Calculated properties

## w-BN (space group P6<sub>3</sub>mc, no. 186)
DFT (r2SCAN) results
wavenumber shift per unit pressure of the highest-lying mode: 1.9 cm-1/GPa
−d ln ω<sub>max</sub>/d ln V: 0.63
minimum mode Grüneisen parameter for frequencies at or above 50 cm-1: 0.23
bulk modulus B: 392 GPa
experimental value: bulk modulus 375 GPa (wurtzite)